Simulation summary

crystal  symmetry  system  method  remark  result
cubic magnesium monoxide (MgO)  Fm-3m  (110)[1-10] shear loading, all other σ_ij = 0  DFT-r2SCAN  past the first instability in r2SCAN  shortest Mg–O bond length at peak stress among bonds present in the unstrained crystal 1.96 Å; max. Mg-O interatomic distance at max. stress (zero-strain neighbor list) 2.54 Å
gaseous Mg(acac)2(PMe3)  -  acac: acetylacetonato  PBE0-D3(BJ)  -  shortest Mg-O distance, centre to ligand 1.972 Å; maximum Mg-O distance between the central atom and its ligands 2.011 Å; central-atom-to-ligand Mg-P distance 2.681 Å; IAO net atomic charge on the central magnesium atom 1.61 e; atoms-in-molecules (AIM) charge of the central Mg atom 1.76 e
gaseous Mg(acac)2(NH3)  -  acac: acetylacetonato  PBE0-D3(BJ)  -  shortest Mg-O distance, centre to ligand 1.976 Å; maximum Mg-O distance between the central atom and its ligands 2.018 Å; central-atom-to-ligand Mg-N distance 2.188 Å; IAO net atomic charge on the central magnesium atom 1.64 e; atoms-in-molecules (AIM) charge of the central Mg atom 1.77 e